Simulation summary

oxygen vacancy in amorphous mixed In–Ga oxide, metal ratio In:Ga = 3:1, simulation cell of 180 atoms, sample ID 7 | HSE06 (relaxed in HSE06) (remark: a learned potential made the glass; not checked against measurements; the RPA puts such levels lower in energy) | transition level below conduction band (+2/0, between each charge's most stable site): -0.57 eV
amorphous InGaZnO₄ with one O atom replaced by N, threefold O site in the pristine host, with Ga at 1.89 Å, Zn at 1.95 Å and In at 2.12 Å | hybrid DFT (HSE06) (remark: a learned potential made the glass; not checked against measurements, and a related check on crystals missed; a single hole may be bound too weakly; one site in one model; includes a lasting rearrangement of the glass) | transition level below conduction band (+1/0): 0.94 eV | transition level above valence band (+1/0): 1.47 eV
N on O's site in amorphous Ga-Zn oxide (Ga:Zn = 2:1), at an O site originally bonded to Ga at 1.84 Å, Ga at 1.86 Å, Ga at 1.89 Å | HSE06 (relaxed in HSE06) (remark: a learned potential made the glass; not checked against measurements, and a related check on crystals missed; one site in one model) | transition level below conduction band (+1/0): 1.50 eV | transition level below conduction band (0/-1): 1.14 eV | transition level above valence band (+1/-1): 1.58 eV | transition level above valence band (+1/0): 1.40 eV | transition level above valence band (0/-1): 1.76 eV
N_O defect in a-In-Ga-O (In/Ga = 1/1), O site originally coordinated by three Ga (1.89, 1.92, 2.20 Å) and one In (2.16 Å) | hybrid DFT (HSE06) (remark: a learned potential made the glass; not checked against measurements, and a related check on crystals missed; a single hole may be bound too weakly; one site in one model) | transition level below conduction band (0/-1): 1.11 eV | transition level above valence band (0/-1): 1.70 eV
Ga_B in free-standing monolayer h-BN | r2SCAN+rVV10 (remark: the conduction band edge is a weakly bound state; such values missed their lab check) | transition level below conduction band (0/-1): 1.44 eV
F_O defect in a-In-Zn-O (In/Zn = 2/1), at the oxygen site with four indium nearest neighbours at 2.07, 2.15, 2.23 and 2.52 Å prior to defect formation | DD-PBE0 (remark: a learned potential made the glass; not checked against measurements; one site in one model; the ion has left its site, so it's more like an interstitial near a neutral vacancy) | transition level below conduction band (+1/-1): -0.78 eV
peroxide center from intrinsic hole trapping (q = +2) in amorphous indium-gallium-zinc oxide with a metal atom ratio of 2:1:3, location: within a few Å of O (VBM site), original bonds: Zn 2.00 Å, Zn 2.00 Å, Zn 2.05 Å, In 2.14 Å | hybrid DFT (HSE06) (remark: a learned potential made the glass; not checked against measurements, and a related check on crystals missed; one site in one model) | transition level below conduction band (+2/0): 1.41 eV | transition level above valence band (+2/0): 0.83 eV
a-In₂O₃ with interstitial O, at a site where it rests at charge 0 as a peroxide ion, with O bonded to In at 2.20 Å, In at 2.49 Å, In at 2.58 Å, In at 2.65 Å, and O bonded to In at 2.21 Å, In at 2.27 Å, In at 2.31 Å | HSE06 (relaxed in HSE06) (remark: a learned potential made the glass; not checked against measurements, and a related check on crystals missed; one site in one model) | transition level below conduction band (0/-1): -0.33 eV | transition level below conduction band (-1/-2): 0.51 eV | transition level above valence band (0/-2): 1.92 eV | transition level above valence band (0/-1): 2.34 eV | transition level above valence band (-1/-2): 1.51 eV
N_O defect in a-In-Zn-O (In/Zn = 1/1), on a threefold-coordinated O site with Zn (1.87, 1.95 Å) and In (2.03 Å) neighbors in the pristine host | HISS (remark: a learned potential made the glass; not checked against measurements, and a related check on crystals missed; one site in one model) | transition level below conduction band (+1/-1): 0.85 eV | transition level above valence band (+1/-1): 2.11 eV
oxygen interstitial (O_i) in a-In-Ga-Zn-O with In:Ga:Zn = 3:2:1, peroxide dumbbell when relaxed at charge 0, O–In bonds of 2.13/2.27 Å at one end and 2.23/2.25/2.34 Å at the other | HSE06 (relaxed in HSE06) (remark: a learned potential made the glass; not checked against measurements, and a related check on crystals missed; one site in one model) | transition level below conduction band (0/-1): 0.70 eV | transition level below conduction band (-1/-2): 1.35 eV | transition level above valence band (0/-2): 1.49 eV | transition level above valence band (0/-1): 1.82 eV | transition level above valence band (-1/-2): 1.17 eV
interstitial O in amorphous In-Ga-Zn oxide (In:Ga:Zn = 1:2:1), at a site where it rests at charge 0 as a peroxide ion, with O bonded to Zn at 2.03 Å, In at 2.17 Å, and O bonded to In at 2.18 Å, In at 2.25 Å, In at 2.52 Å | DD-PBE0 (remark: a learned potential made the glass; not checked against measurements, and a related check on crystals missed; a single hole may be bound too weakly; one site in one model) | transition level below conduction band (0/-1): 1.69 eV | transition level below conduction band (-1/-2): 2.11 eV | transition level above valence band (0/-1): 2.11 eV | transition level above valence band (-1/-2): 1.69 eV
peroxo defect of charge +2 arising from hole self-trapping in noncrystalline In-Ga oxide (In:Ga molar ratio 2:1), on atoms at most a few Å from an O site at the VB maximum, starting bond distances to Ga/In/In = 1.82/2.11/2.25 Å | DD-PBE0 (remark: a learned potential made the glass; not checked against measurements, and a related check on crystals missed; one site in one model) | transition level below conduction band (+2/0): 1.79 eV | transition level above valence band (+2/0): 1.56 eV